Simulation summary

Formula & Symmetry & Method & 4p-projected electron count per Ge site in the occupied bands & Occupied Ge 4p band centre relative to the VBM [eV] & 5s-projected electron count per Te site in the occupied bands & Occupied Te 5s band centre relative to the VBM [eV] & 5p-projected electron count per Te site in the occupied bands & Occupied Te 5p band centre relative to the VBM [eV] \\
\hline
BiGeTeO$_6$ & P$\bar{3}$1c & r²SCAN & 0.9 & -6.76 & 1.3 & -9.98 & 1.5 & -7.27 \\